We ran r²SCAN on LiAsTeO6(0001) [P312] (remark: may be polar) and found that its surface formation energy is 0.90 J/m2. When Hf5Co(113) [Cmcm] (ISPIN = 1) is calculated with r²SCAN, the surface formation energy is 2.06 J/m2. We ran r²SCAN on Co8Pt3(001) [C2/m] and found that its surface formation energy is 2.06 J/m2. When Th2OsSn(001) [P21/m] is calculated with r²SCAN+rVV10, the surface formation energy is 1.12 J/m2. We ran r²SCAN on the (110) surface of Ti6PtIn [Fm-3m] and found that its surface formation energy is 1.91 J/m2. We ran r²SCAN on a (110) slab of jervisite (NaScSi2O6) and found that its surface formation energy is 0.97 J/m2. When SrAl2Sb2O7(0001) [R-3] is calculated with r²SCAN (remark: may be polar), the surface formation energy is 1.91 J/m2. When the (110) surface of Hf3V2Ga6 [Pmmn] is calculated with r²SCAN, the surface formation energy is 1.84 J/m2. We ran r²SCAN on the (301) surface of tetragonal zircon BiVO4 [I41/amd] and found that its surface formation energy is 0.45 J/m2. We ran GGA-PBEsol on the (011) surface of MnCoCuGe2 [Pmma] and found that its surface formation energy is 1.71 J/m2. When the (310) surface of TiSb12O20 [I23] is calculated with r²SCAN, the surface formation energy is 0.33 J/m2. When Li4SnSe4(210) [Pnma] is calculated with r²SCAN+rVV10 (remark: perhaps lowered by a distortion), the surface formation energy is 0.38 J/m2. We ran r²SCAN on beta-Nb2N(10-10) and found that its surface formation energy is 2.85 J/m2. When TiSe(21-31) [P-6m2] is calculated with r²SCAN, the surface formation energy is 1.07 J/m2. We ran r²SCAN on L21 ScAu2In(110) and found that its surface formation energy is 1.06 J/m2. When A15 V3Ir(100) is calculated with r²SCAN, the surface formation energy is 3.17 J/m2.